{"compound": "Hf₃IrPdIn₃", "space_group": "P6̄", "system": "+1% (112̄0) biaxial strain", "method": "BEEF-vdW", "N(E) within ~0.2 eV of E_F [states/eV per atom]": 0.411}
{"compound": "Au₈AgSn₂", "space_group": "C2/m", "system": "uniaxial strain ε = -1.5% along [100]", "method": "GGA-PBEsol", "N(E) within ~0.4 eV of E_F [states/eV per atom]": 0.296, "total energy per atom referenced to zero strain [meV/atom]": 0.777, "stress along the uniaxial loading direction (positive for tension) [GPa]": -0.929}